First-principles data

According to r2SCAN, CrMnFeGe (I4̄m2, no. 119) has a shortest Cr–Fe distance of 2.67 Å, a shortest Cr–Mn distance of 2.67 Å and a shortest Mn–Ge distance of 2.67 Å. According to r²SCAN with HSE06 band edges, interstitial Ti (Tiᵢ) in SrTiO₃ (Imma, no. 74) (in the growth regime where the defect forms most readily) (remark: further charges may be stable; By its imaginary polar vibration the perfect crystal would distort at 0 K, and these numbers are for the undistorted form) has a defect formation energy E^f for a mid-gap Fermi level of -2.00 eV. According to r2SCAN, Y₅Ga₂Al (I4/mcm, no. 140) has a V_zz(Al) of 0.64 ×10²¹ V/m² and a η_Q(Al) of 0.00. According to r2SCAN, Au-197 Mossbauer data on AuIn₈Bi₂ (C2/m, no. 12) has a gold quadrupole splitting Δ of -0.63 mm/s, a V_zz(Au) of -5.36 ×10²¹ V/m² and a η_Q(Au) of 0.84. According to r2SCAN, CrAl₂ (Pnma, no. 62) has a T_N of 813 K, a mean-field estimate of the ordering temperature of 1030 K, a Weiss temperature of -70 K, a magnon bandwidth of 282 meV and a maximum magnon velocity of 52 km s⁻¹. At the r²SCAN+rVV10 level, Hg₂IrBr₈ (C2/m, no. 12) shows an Ir quadrupolar coupling constant C_Q (absolute value) of 413 MHz and a highest nuclear quadrupole resonance frequency of iridium of 207 MHz. At the HSE06 level, Cr on Ge's site in zinc-blende GeSi (F-43m) shows a 0–0 transition energy for hole capture starting from charge state -1 of 0.59 eV, a lattice relaxation energy for hole capture by the -1 charge state of 0.20 eV, a mean phonon energy of the q → q + 1 hole-capture transition with q = -1 of 28 meV, a peak emission energy E_em for hole capture at charge -1 (if radiative) of 0.38 eV and a PL band width W(300 K) for hole capture by the -1 state of 0.25 eV. At the r²SCAN with spin–orbit coupling level, V₃WIr₄ (Cmmm, no. 65) shows a MAE density of 0.17 MJ/m³ and a magnetocrystalline anisotropy energy of 0.12 meV per magnetic atom. According to r²SCAN with spin–orbit coupling, VMnNi6 (P4/mmm) has a Mn orbital magnetic moment (spin quantization axis along c) of 0.014 Bohr magnetons and a manganese orbital moment m_orb for S ∥ a of 0.015 Bohr magnetons. At the r²SCAN+rVV10 level, Ba8RhIr2 (C2/m) shows a V_zz(Ir) of 8.13 ×10²¹ V/m², a η_Q(Ir) of 0.84, an Ir quadrupolar coupling constant C_Q (absolute value) of 160 MHz and a highest nuclear quadrupole resonance frequency of iridium of 89.1 MHz. At the r²SCAN with spin–orbit coupling level, Fe13Ge3 (Amm2) shows a MAE density of 0.25 MJ/m³, a magnetocrystalline anisotropy energy of 0.024 meV per magnetic atom, a magnetic anisotropy field H_K of 0.31 T, a magnetic hardness parameter κ of 0.28 and a theoretical maximum energy product of 425 kJ/m³. At the r2SCAN level, Ac₃ZnGe (C2/m, no. 12) shows a DOS spin polarization at E_F of -6 %. At the r²SCAN with spin–orbit coupling level, K₂U₂O₇ (P2₁/c, no. 14) shows a thermopower S at 900 K (undoped, direction of second-highest electrical conductivity) of -315 μV/K. At the r2SCAN level, the 193Ir Mössbauer spectrum of SrIr (Cmcm) shows an iridium quadrupole splitting Δ of -0.75 mm/s, a V_zz(Ir) of -4.27 ×10²¹ V/m² and a η_Q(Ir) of 0.94. According to r2SCAN, Sc₂MgS (R3̄m, no. 166) has an energy of the lowest-lying plasmon of 5.27 eV. At the r²SCAN+rVV10 level, MgHg₂Se₃ (Imm2, no. 44) shows a V_zz(Hg) of -0.81 ×10²¹ V/m² and a η_Q(Hg) of 0.54.